Simulation summary

With HSE06 hybrid DFT, we obtain for ordered Mg0.5Zn0.5ZrBi [Imma, no. 74] a formation enthalpy of -0.4 eV/atom. Calculations on AuInPd2 [P4/mmm, no. 123] with HSE06 hybrid DFT (remark: doubtful) yield a Fermi velocity averaged over the Fermi surface of 8.272 10⁵ m/s. With DFT-LDA, we obtain for ordered InAs0.25Sb0.75 [P3m1, no. 156] a density of electronic states g(E) within roughly 0.2 eV on either side of the Fermi level of 0.042 states/eV per atom. With optB88-vdW, we obtain for TiMo2Ru [Immm, no. 71] a volume of 15 Å³/atom. Calculations on Zr3WO8 [P1, no. 1] with PET-MAD-S 1.6 (machine-learned potential) (remark: doubtful: the cell and its end members may not have kept one structure) yield a mixing energy relative to ZrO2 and WO2 in the P21/c structure of 75.25 meV/atom. Calculations on ordered In0.8Al0.2As [Imm2, no. 44] with PET-MAD-S 1.6 (machine-learned potential) (remark: without LO-TO splitting) yield a highest-frequency Γ mode without LO–TO splitting of 340 1/cm. Calculations on ordered Ga0.25Al0.75P0.5As0.5 [Amm2, no. 38] (at 4 gigapascals) with r2SCAN meta-GGA (remark: without LO-TO splitting) yield a highest-frequency Γ mode without LO–TO splitting of 450 1/cm. Calculations on ordered Mg0.5Cd0.5S0.5Se0.5 [P3m1, no. 156] with DFT (PBEsol) (remark: without LO-TO splitting) yield a highest-frequency Γ mode without LO–TO splitting of 325 1/cm.